## InF3 (01-12), reaction In(OCH3)* + F* + Si(CH3)3(OCH3)(g) → In(OCH3)2* + SiF(CH3)3(g) at a top In atom (originally bonded to 6 F), 1.17 nm² supercell
HSE06-D3(BJ)//r²SCAN+rVV10 results
remark: not checked against measurements
reaction energy of the ligand's uptake: -0.30 eV

## LaCl3 (10-10), reaction La(acac)* + Cl* + Hacac(g) → La(acac)2* + HCl(g) at a top La atom (originally bonded to 8 Cl), 1.96 nm² supercell
rev-vdW-DF2//r²SCAN+rVV10 results
remark: not checked against measurements
reaction energy of the ligand's uptake: -0.20 eV

## CoCl2 (10-14), reaction Co(CO)* + CO(g) → Co(CO)2* at a top Co atom (originally bonded to 5 Cl), 1.49 nm² supercell
ωB97M-V//r²SCAN+rVV10 results
remark: not checked against measurements; another spin state is close in energy
reaction energy of the ligand's uptake: 1.04 eV

## α-AlF3(01-12) with one extra AlF3 formula unit, reaction Al(acac)2* + F* + Hacac(g) → Al(acac)3* + HF(g) at the added Al atom (originally bonded to 5 F), 1.92 nm² supercell
ωB97M-V//r²SCAN+rVV10 results
remark: not checked against measurements; a state may be metastable; crowded by its periodic images
reaction energy of the ligand's uptake: -0.38 eV

## clean rutile TiO2(110) surface, reaction Ti(CH3COO)3* + CH3COOH(g) → Ti(CH3COO)4* + H* (on O) at a top Ti atom (originally bonded to 5 O), 1.15 nm² supercell
ωB97M-V//r²SCAN+rVV10 results
remark: not checked against measurements; a state may be metastable; crowded by its periodic images; sensitive to the slab's thickness
reaction energy of the ligand's uptake: -0.99 eV

## Cl-covered monoclinic HfO2(-111), 9.2 Cl atoms/nm², reaction Hf* + Cl* + HI(g) → HfI* + HCl(g) at a top Hf atom (originally bonded to 4 O and 3 Cl), 1.31 nm² supercell
RPBE//r²SCAN+rVV10 results
remark: not checked against measurements; includes the strain of a crowded layer; may include a rearrangement of the surface
reaction energy of the ligand's uptake: -1.62 eV

## fluorinated α-Al2O3(0001), with 10.2 F per nm², reaction Al(OCH3)2* + F* + CH3OH(g) → Al(OCH3)3* + HF(g) at a top Al atom (originally bonded to 3 F and 3 O), in a rebuilt form of the surface, 1.37 nm² cell
r²SCAN+rVV10 results
remark: not checked against measurements; the starting site has a lower form; the surface has many rebuilt forms, and lower ones may exist
reaction energy of the ligand's uptake: 0.11 eV

## fluorinated wurtzite ZnO(10-10), with 11.9 F per nm², reaction Zn* + F* + HNMe2(g) → Zn(NMe2)* + HF(g) at a top Zn atom (originally bonded to 4 F and 1 O), 1.34 nm² cell
HSE06-D3(BJ)//r²SCAN+rVV10 results
remark: not checked against measurements; the surface is metastable, as it has a lower form
reaction energy of the ligand's uptake: 0.05 eV

## HfF4(100), reaction Hf(acac)3* + F* + Sn(acac)2(g) → Hf(acac)4* + SnF(acac)(g) at a top Hf atom (originally bonded to 6 F), 1.52 nm² cell
RPBE//r²SCAN+rVV10 results
remark: not checked against measurements; a state may be metastable; crowded by its periodic images
reaction energy of the ligand's uptake: 1.38 eV

## YF3(010), reaction YH* + F* + H2(g) → YH2* + HF(g) at a top Y atom (originally bonded to 8 F), 1.66 nm² cell
r²SCAN+rVV10 results
remark: not checked against measurements
reaction energy of the ligand's uptake: 2.46 eV

## ScF3(100) at its fivefold site, reaction Sc* + F* + Zn(C2H5)2(g) → Sc(C2H5)* + ZnF(C2H5)(g) at a top Sc atom (originally bonded to 5 F), 1.62 nm² cell
rev-vdW-DF2//r²SCAN+rVV10 results
remark: not checked against measurements
reaction energy of the ligand's uptake: 1.68 eV

## GaF3(01-12) with a single GaF3 unit added, reaction Ga(acac)2* + F* + Hacac(g) → Ga(acac)3* + HF(g) at the added Ga atom (originally bonded to 6 F), 2.01 nm² supercell
HSE06-D3(BJ)//r²SCAN+rVV10 results
remark: not checked against measurements; a state may be metastable; crowded by its periodic images
reaction energy of the ligand's uptake: 0.66 eV

## unpassivated CaO(100) surface, reaction Ca* + HCOOH(g) → Ca(HCOO)* + H* (on O) at a top Ca atom (originally bonded to 5 O), 1.37 nm² supercell
rev-vdW-DF2//r²SCAN+rVV10 results
remark: not checked against measurements
reaction energy of the ligand's uptake: -2.07 eV

## NiF2 (110), reaction Ni(acac)* + F* + Sn(acac)2(g) → Ni(acac)2* + SnF(acac)(g) at a top Ni atom (originally bonded to 5 F), 1.20 nm² supercell
rev-vdW-DF2//r²SCAN+rVV10 results
remark: not checked against measurements; crowded by its periodic images
reaction energy of the ligand's uptake: 0.12 eV

## NiCl2(10-14) with a single NiCl2 unit added, reaction Ni* + pyridine(g) → Ni(py)* (py = pyridine) at the added Ni atom (originally bonded to 4 Cl), 1.44 nm² supercell
RPBE//r²SCAN+rVV10 results
remark: not checked against measurements; its electronic state is in doubt
reaction energy of the ligand's uptake: -0.92 eV

## bare MgO(100), reaction MgCl2* + PMe3(g) → MgCl2(PMe3)* at a top Mg atom (originally bonded to 5 O), 1.41 nm² cell
HSE06-D3(BJ)//r²SCAN+rVV10 results
remark: not checked against measurements; a state may be metastable
reaction energy of the ligand's uptake: -1.10 eV